Calculated properties

PBE+U run on Sr6Co2Rh3O15 [R32] finished: maximum site-projected spin moment = 0.810 Bohr magnetons
GGA-PBEsol run on BaSrRuO4 [I4mm] (remark: doubtful) finished: maximum site-projected spin moment = 0.339 Bohr magnetons
r²SCAN run on MnCoFe4O8 [F-43m] finished: maximum site-projected spin moment = 4.260 Bohr magnetons
GGA-PBEsol run on α-Cr2O3 (remark: doubtful) finished: maximum site-projected spin moment = 2.160 Bohr magnetons [lab value: ordered moment 2.76 μB (for Cr, extrapolated to 0 K)]
r²SCAN run on Na2Ti7Cr2O19 [C2/m] finished: maximum site-projected spin moment = 2.130 Bohr magnetons
r²SCAN run on Ca4Cr6ReO16 [C2] finished: maximum site-projected spin moment = 3.560 Bohr magnetons
r²SCAN run on CsVW2O9 [Cccm] finished: maximum site-projected spin moment = 0.000 Bohr magnetons
HSE run on TiFeTe4 [P2/m] (remark: not the ground state) finished: maximum site-projected spin moment = 2.754 Bohr magnetons